First-principles data

compound & space group & system & method & remark & result \\
\hline
CuCd$_{5}$ & No. 123 & - & DFT (LDA) & doubtful: it includes the strain energy of another functional's geometry & ΔE$_{f}$ 0.1 eV atom⁻¹ \\
Ti2Fe2Ir2AlGa & P-4m2 & 2 + 2 superlattice & DFT-r2SCAN & - & volume 13 Å³/atom \\
Y$_{2}$SiGe & No. 38 & periodic 1/1 multilayer & mBEEF & - & volume 22 Å³/atom \\
Cd$_{2}$Hg$_{2}$SeTe$_{3}$ & No. 156 & periodic 2/2 multilayer & DFT (LDA) & - & computed electronic band gap 0.0 eV \\
LiPd4In & F-43m & - & PET-MAD-S 1.6 (machine-learned potential) & - & bulk elastic modulus 115 GPa \\
Nb$_{3}$TaTiMo$_{2}$ & No. 166 & periodic 2/2 multilayer & r2SCAN+D3(BJ) & - & ΔE$_{f}$ -0.1 eV atom⁻¹ \\
Hf2Au2InGa & R3m & 1 + 1 superlattice & SCAN & - & ΔE$_{f}$ -0.7 eV atom⁻¹ \\
WPtRhCo & No. 28 & periodic 2/2 multilayer & DFT-PBEsol & - & computed electronic band gap 0.0 eV \\
Sr$_{4}$NiCo$_{3}$ & No. 25 & - & DFT-r2SCAN & doubtful: it includes the strain energy of another functional's geometry & ΔE$_{f}$ 0.3 eV atom⁻¹ \\
3R-niobium(IV) selenide & No. 160 & - & DFT (LDA) & doubtful: it includes the strain energy of another functional's geometry & ΔE$_{f}$ -0.9 eV atom⁻¹ \\
ZnSnAsP & I212121 & 1 + 1 superlattice & DFT-HSE06 & - & mass per unit volume 5.007 g cm⁻³; mean nearest-neighbour distance 2.454 angstrom; lattice parameter a 5.754 angstrom; b 5.780 angstrom; lattice parameter c 11.56 angstrom; average distance from P to its 4 nearest neighbors 2.468 angstrom \\
cobalt monosilicide (CoSi) & No. 62 & - & DFT-HSE06 & - & computed electronic band gap 0.0 eV \\